Calculated properties

## ScPdSn (space group P-62c), neutral Sn vacancy, 36-atom cell
HSE03 results
mean density of states in a window of roughly ±0.4 eV centred on EF: 0.410 states/eV per atom

## Al5Mo (space group P6_322), point defect Ge_Al (site 2 of 3), 1/30 substitution
DFT-LDA results
mean density of states in a window of roughly ±0.4 eV centred on EF: 0.207 states/eV per atom

## BiCGeSc4 (space group P2_1/m), point defect Au_Bi, 1/4 substitution
DFT (PBEsol) results
mean density of states in a window of roughly ±0.4 eV centred on EF: 0.478 states/eV per atom

## LaRh4Sb3Sr2 (space group P-4m2), point defect Vac_Sr^{×}, 30-site supercell
r2SCAN meta-GGA results
mean density of states in a window of roughly ±0.4 eV centred on EF: 0.609 states/eV per atom

## ZrGa2-type Al2Ti, point defect Ag_Ti, with 8.33% silver
DFT (PBEsol) results
mean density of states in a window of roughly ±0.4 eV centred on EF: 0.494 states/eV per atom

## Al2Hf3 (space group P4_2/mnm)
r2SCAN+SOC results
mean density of states in a window of roughly ±0.4 eV centred on EF: 0.845 states/eV per atom

## Al6CoIrNi4 (space group Fmm2), point defect Si_Al (next to 6 Al, 2 Co, 2 Ir and 4 Ni), 1/12 substitution
DFT (PBEsol) results
remark: doubtful: it relaxed to a cell whose proportions differ from the given one's by over 8%
mean density of states in a window of roughly ±0.4 eV centred on EF: 0.485 states/eV per atom

## InPtZr6 (space group Pm-3), point defect Vac_Pt^{×}, 32-site supercell
r2SCAN+SOC results
mean density of states in a window of roughly ±0.4 eV centred on EF: 1.009 states/eV per atom

## MgPd5Te (space group P4/mmm), point defect Se_Te, 1/4 substitution
SOGGA results
mean density of states in a window of roughly ±0.4 eV centred on EF: 0.318 states/eV per atom

## CrMo2N4Ru (space group P-3m1), point defect C_N (next to 3 Mo and 3 Ru), 1/16 substitution
HSE06 hybrid DFT results
mean density of states in a window of roughly ±0.4 eV centred on EF: 0.258 states/eV per atom
electron spin polarization in an energy window around EF: 3.34 %
net spin magnetic moment per cell: 19.28 μB
maximum spin magnetic moment on a single atom: 3.011 μB

## Ge4Pd3RhY2 (space group P-4m2), point defect Vac_Pd^{×} (5-fold site), 40-site supercell
r2SCAN meta-GGA results
mean density of states in a window of roughly ±0.4 eV centred on EF: 0.478 states/eV per atom

## Mn3Re3Cd2Ge4 (space group Cmmm)
optB86b-vdW results
mean density of states in a window of roughly ±0.4 eV centred on EF: 0.746 states/eV per atom
electron spin polarization in an energy window around EF: -15.73 %
maximum spin magnetic moment on a single atom: 2.807 μB

## Pd2ScY (space group Fm-3m), point defect Y_Sc^{×}, 32-site supercell
r2SCAN+SOC results
mean density of states in a window of roughly ±0.4 eV centred on EF: 0.621 states/eV per atom

## Nb2PtSi2 (space group P4/mbm), point defect Co_Pt, 1/6 substitution
HSE06 hybrid DFT results
mean density of states in a window of roughly ±0.4 eV centred on EF: 0.402 states/eV per atom

## Ca4Sr3 (space group I4/mmm)
HISS results
mean density of states in a window of roughly ±0.4 eV centred on EF: 1.018 states/eV per atom

## K8Na3Tl13 (space group R-3m)
HSE03 results
remark: doubtful: the average over energy may be far from the value at the Fermi level itself, and can even change the other way
mean density of states in a window of roughly ±0.4 eV centred on EF: 0.414 states/eV per atom